First-principles data

BaNi₉P₅ (space group P6₃/mmc)
functional: r2SCAN meta-GGA
dNN(Ni–P): 2.14 Å
dNN(Ba–P): 3.34 Å

Ni₃MoTe₄ (space group P-43m)
functional: r2SCAN meta-GGA
reflectance trough wavelength: 470 nm
reflectance at the dip: 37 %

HfTiSi₂O₈ (space group I-4m2)
functional: r2SCAN meta-GGA
cohesive energy with SOC: 6.79 eV per atom

La₄GeP₂Se (space group P2/m)
functional: r2SCAN+rVV10
second-order elastic constant C46: 18.3 GPa

FeRh₃Pt₁₂ (space group P4/mmm)
functional: r2SCAN meta-GGA
enthalpy of formation: -0.09 eV per atom

Ca4P2Te (space group I-42d)
functional: r2SCAN+rVV10
energy separation ΔE to the next valence band: 0.00 eV

YSc₃O₆ (space group Ia-3)
functional: r2SCAN meta-GGA
m*_DOS (electrons): 1.1 m₀
NC (300 K): 2.8e+19 cm^-3
energy separation to the next conduction band: 0.61 eV
effective mass (holes): 3.4 m₀
mh* (DOS): 8.0 m₀
Nv at 300 K: 5.7e+20 cm^-3

C₂₈H₃₂O₄S₂ (space group P-1)
functional: r2SCAN+rVV10
second-order elastic constant C45: -3.1 GPa
second-order elastic constant C46: -4.4 GPa
second-order elastic constant C56: 3.8 GPa

ZrCu₇Ga₅ (space group Imm2)
functional: r2SCAN meta-GGA
rigidity modulus: 74.7 GPa
modulus of elasticity: 190 GPa
Poisson's ratio: 0.27
volumetric mass density: 8.31 g/cm^3
bulk modulus of elasticity: 137 GPa
elastic anisotropy index Aᵁ: 0.12

K₃Nd(PO₄)₂ (space group P2₁/m)
functional: HSE06 hybrid DFT
remark: 4f levels left out
computed band gap: 6.71 eV

Cs₂Ce₂SnSe₆ (space group C2/m)
functional: r2SCAN+rVV10
volume: 35.9 Å³/atom

Pt₃CuZn₆ (space group P2₁/m)
functional: r2SCAN meta-GGA
enthalpy of formation: -0.42 eV per atom